We ran transition-state theory on PBE0-D3(BJ) on the gas-phase reaction GaH2(NHtBu) → GaH + tBuNH2 (remark: not checked against measurements) and found that its log10 of the high-pressure-limit unimolecular rate constant k∞ in s⁻¹ at 200 °C is -12.6, its log10 of the high-pressure-limit unimolecular rate constant k∞ in s⁻¹ at 300 °C is -8.0 and its log10 of the high-pressure-limit unimolecular rate constant k∞ in s⁻¹ at 400 °C is -4.8.

When a complex of a H interstitial and a native O interstitial in monoclinic HfO₂ (charge +1, at a 3-fold site of O, C1 symmetry) is calculated with PBEsol at r2SCAN's lattice, the H-O bond distance at the defect site is 0.996 Å, the H···A distance (A = nearest acceptor faced by the defect H, here O) is 1.808 Å and the d(O–O) at the defect is 1.487 Å.